{"formula": "disilicon dinitride oxide (Si2N2O)", "case": "O PKA, sinoite structure, axes c < b < a, bonded to 2 Si, 200-atom cell at 0 K, kicked along [-0.39 1 -0.21], 48° from pointing at a bonded neighbour, on a line that passes 0.6 Å from the N atom 2.6 Å ahead, one trajectory after a recoil of 22.6 eV", "xc": "PBEsol on r2SCAN geometries", "remark": "not checked against measurements", "energy stored in the relaxed damage [eV]": 8.67}
{"formula": "4H-carborundum", "case": "(Al_{Si} + V_{C}) complex, 4H polytype, charge -1, on the C site with 4 Si at 1.88 to 1.90 Å and the Si site with 4 C at 1.88 to 1.89 Å", "xc": "DFT (r2SCAN)", "remark": "the ground state's spin is unsure; the vacancy's electrons may be shared out unevenly", "Bader charge of Si (mean over 4 atoms 3.2 Å from the defect's centre) [e]": 2.74, "Bader charge of C (mean over 2 atoms 3.6 Å from the defect's centre) [e]": -2.73, "Bader charge of C (one atom 3.8 Å from the defect's centre) [e]": -2.72}
{"formula": "O vacancy with 2 N in place of 2 O beside it near the interface of Al2O3 on Si(001)", "case": "0.2 Å into the amorphous Al2O3 from interface 1, the upper (001) face of Si against Al2O3", "xc": "hybrid DFT (HSE06)", "remark": "one site in one model; shallow levels aren't counted; includes a wider rearrangement of the stack; its rebonding leaves an atom further out short of a bond", "stable charge with the Fermi level at the VBM of Si [e]": 2, "stable charge with the Fermi level at the CBM of Si [e]": -2}
{"formula": "oxygen interstitial close to the amorphous HfO2/amorphous InGa3Zn2O8 interface", "case": "0.4 Å into the amorphous InGa3Zn2O8 from interface 2, bonded to 1 Ga + 1 Hf + 1 O at charge 0, bonded to 1 Ga + 2 Hf + 1 Zn at charge -2", "xc": "hybrid DFT (HSE06)", "remark": "one site in one model; this method missed its lab check", "effective correlation energy U (charge -1) [eV]": -0.67}